ωB97M-V/SMD//B3LYP-D4 with no outer waters gives the aqueous species PtCl3(OH)3²⁻ (octahedral, singlet) an intrinsic atomic orbital charge on Pt of 1.47 e, a mean intrinsic atomic orbital charge per Cl ligand of -0.60 e, a mean intrinsic atomic orbital charge per hydroxide ligand of -0.56 e and an intrinsic atomic orbital charge on the most positive H of 0.373 e.

r²SCAN gives a substitutional Au impurity at the Hf site in ordered Hf0.5Zr0.5O2 (space group Pc) (an ordered alloy, in its lowest form at each charge) (remark: not checked against measurements) a transition level above valence band (+1/0) of 0.69 eV, a pressure coefficient of the transition level's height above the valence band (+1/0) of -9 meV/GPa and a pressure coefficient of the transition level's depth below the conduction band (+1/0) of 22 meV/GPa.